Calculated properties

## intermetallic YAg5Zn2 (Immm, no. 71)
r2SCAN results
spectral width of the hyperbolic regime: 0.00 eV
average imaginary part of the interband relative permittivity (800–2500 nm): 45

## intermetallic Y4Mg3Pd (P4/mmm, no. 123)
r2SCAN results
spectral width of the hyperbolic regime: 0.00 eV
average imaginary part of the interband relative permittivity (800–2500 nm): 30

## intermetallic La2MgIn (Pmmm, no. 47)
r2SCAN results
spectral width of the hyperbolic regime: 0.00 eV
average imaginary part of the interband relative permittivity (800–2500 nm): 39

## intermetallic NiPtGa (P6_3/mmc, no. 194)
r2SCAN results
spectral width of the hyperbolic regime: 0.00 eV
average imaginary part of the interband relative permittivity (800–2500 nm): 32

## barium yttrium silicide (BaYSi4) (Pbam, no. 55)
r2SCAN results
spectral width of the hyperbolic regime: 0.00 eV
average imaginary part of the interband relative permittivity (800–2500 nm): 45

## Zn3Ga2Al3 (Cmcm)
r2SCAN results
spectral width of the hyperbolic regime: 0.00 eV
average imaginary part of the interband relative permittivity (800–2500 nm): 83

## intermetallic Hf2Mn2Al (P4/mbm, no. 127)
r2SCAN results
spectral width of the hyperbolic regime: 0.00 eV
average imaginary part of the interband relative permittivity (800–2500 nm): 36

## intermetallic HfCu4ZnAl2 (R-3m, no. 166)
r2SCAN results
spectral width of the hyperbolic regime: 0.00 eV
average imaginary part of the interband relative permittivity (800–2500 nm): 32